Crystal  Symmetry  Case  Functional  Remark  Result
La4InGa2  R-3m  (10-11) surface, 13.4 Å film  mBEEF  -  D(E) averaged from about 0.2 eV below to about 0.2 eV above E$_F$ 0.815 states/eV per atom
MgSc$_2$N  P6$_3$/mmc  -  GAM  -  D(E) averaged from about 0.2 eV below to about 0.2 eV above E$_F$ 0.966 states/eV per atom
SrPd$_2$GaSi (100) surface  P4/nmm  film 4.3 angstroms in thickness  DFT (PBEsol)  -  D(E) averaged from about 0.2 eV below to about 0.2 eV above E$_F$ 0.440 states/eV per atom
Pt₂AuTe₃ (platinum gold telluride)  P-3m1  (0001) facet, film thickness 10.2 Å  r2SCAN meta-GGA  -  D(E) averaged from about 0.2 eV below to about 0.2 eV above E$_F$ 0.275 states/eV per atom
LiYbCu$_2$P$_2$ (10$\bar{1}$0) surface  P$\bar{3}$m1  film 10.2 angstroms in thickness  r2SCAN meta-GGA  doubtful  D(E) averaged from about 0.2 eV below to about 0.2 eV above E$_F$ 0.957 states/eV per atom
Ti$_4$Fe$_5$Ga (110) surface  P4/mmm  film 6.2 angstroms in thickness  r2SCAN+rVV10  doubtful  D(E) averaged from about 0.2 eV below to about 0.2 eV above E$_F$ 0.793 states/eV per atom; electron spin polarization in an energy window around E$_F$ -31.70 %; largest single-site spin moment (m$_{max}$) 2.473 μB
CrNi2  I4/mmm  (001) surface, 21.3 Å film  HISS  -  D(E) averaged from about 0.2 eV below to about 0.2 eV above E$_F$ 0.623 states/eV per atom
CoPd$_5$ (100) surface  Cmmm  film 5.7 angstroms in thickness  r2SCAN meta-GGA  -  D(E) averaged from about 0.2 eV below to about 0.2 eV above E$_F$ 1.111 states/eV per atom; electron spin polarization in an energy window around E$_F$ -44.51 %; largest single-site spin moment (m$_{max}$) 2.421 μB
NiAg$_2$Cu$_4$ (100) surface  I4mm  film 5.5 angstroms in thickness  DFT (PBEsol)  -  D(E) averaged from about 0.2 eV below to about 0.2 eV above E$_F$ 0.567 states/eV per atom
PtBiS (001) surface  P2$_1$3  film 9.4 angstroms in thickness  r2SCAN meta-GGA  -  D(E) averaged from about 0.2 eV below to about 0.2 eV above E$_F$ 0.347 states/eV per atom
Mg$_2$AuAg (110) surface  Fm$\bar{3}$m  film 9.2 angstroms in thickness  TM  -  D(E) averaged from about 0.2 eV below to about 0.2 eV above E$_F$ 0.385 states/eV per atom
Mo$_3$N$_2$ (10$\bar{1}$1) surface  R$\bar{3}$c  film 6.2 angstroms in thickness  BEEF-vdW  -  D(E) averaged from about 0.2 eV below to about 0.2 eV above E$_F$ 0.659 states/eV per atom
FeCo2Pt3Ni2  P4mm  -  DFT (PBEsol)  -  D(E) averaged from about 0.2 eV below to about 0.2 eV above E$_F$ 1.248 states/eV per atom; electron spin polarization in an energy window around E$_F$ -54.34 %; modulus of rigidity (Hill average) 91.06 GPa; VRH-averaged elastic modulus E 242.8 GPa; elastic modulus C$_{11}$ 400.5 GPa; elastic modulus C$_{12}$ 125.6 GPa
Sc$_5$Si$_3$ (101) surface  I4/mcm  film 4.8 angstroms in thickness  r2SCAN+rVV10  -  D(E) averaged from about 0.2 eV below to about 0.2 eV above E$_F$ 1.133 states/eV per atom
Pt$_2$B (010) surface  Pnnm  film 13.9 angstroms in thickness  r2SCAN+SOC  doubtful  D(E) averaged from about 0.2 eV below to about 0.2 eV above E$_F$ 0.302 states/eV per atom
NbW2Mo  F-43m  -  TASK  -  D(E) averaged from about 0.2 eV below to about 0.2 eV above E$_F$ 0.404 states/eV per atom; average band velocity magnitude at E$_F$ 8.161 10⁵ m/s